DFT results

Cd6SeS5 in Cm / Stillinger-Weber (force field) / shear sound speed (polycrystalline): 2.816 km/s / θ$_{D}$ from elastic constants: 316.3 K
YSc$_{4}$AlN$_{6}$ in Cm / DFT (PBE) / shear sound speed (polycrystalline): 5.268 km/s / θ$_{D}$ from elastic constants: 765.5 K